First-principles data

When WMoAl10 (P312) is calculated with SCAN, the density of states within about 0.4 eV of the Fermi level is 0.180 states/eV per atom. When Fe3Pd4Ni2Si3 (P-3m1) (lattice parameters set to Fe3Co4Ni2Si3 values) is calculated with AM05 (remark: doubtful: the average over energy may be far from the value at the Fermi level itself, and can even change the other way), the density of states within about 0.4 eV of the Fermi level is 0.755 states/eV per atom. We ran r2SCAN meta-GGA on cubic CoSe2 (Pa-3) and found that its density of states within about 0.4 eV of the Fermi level is 0.712 states/eV per atom. When Os2B3C (Pmn21) is calculated with GGA-PBE, the density of states within about 0.4 eV of the Fermi level is 0.374 states/eV per atom.